Calculated properties

According to RPBE ΔSCF on r2SCAN+rVV10 geometries, a surface Ru atom (bonded to 3 H and 9 Ru, and to Co of the adsorbate; level with the adsorbate-free surface's top heavy atom) beside reacted Co(CO)3(NO) (turned into C3HCoNO4 (with H from the slab, on H and Ru)) on Ru(0001) with one fcc-bound H atom per top-layer Ru atom (areal coverage of 0.99 per square nanometer) (remark: its lab check passed, but had no case like this; other products may be lower) has a core-level Ru 3d5/2 binding energy (from the Fermi level, calibrated to one measured line) of 279.74 eV and a core-level Ru 3d5/2 binding-energy shift (relative to the substrate's own line) of -0.26 eV.

At the PBEsol ΔSCF on r2SCAN+rVV10 geometries level, a surface Ru atom (bonded to 6 Al and 4 Ru, and to C and Si of the adsorbate; 0.2 Å above the adsorbate-free surface's top heavy atom) beside reacted SiMe3Cl (split into C2H6Si (on Ru), CH3 (on Ru) and Cl (on Al and Ru)) on clean RuAl(110) slab (areal coverage of 1.00 per square nanometer) (remark: its lab check passed, but had no case like this; its calibration, in a metal, may not carry over; other products may be lower) shows a core-level Ru 3d5/2 binding energy (from the Fermi level, calibrated to one measured line) of 279.09 eV.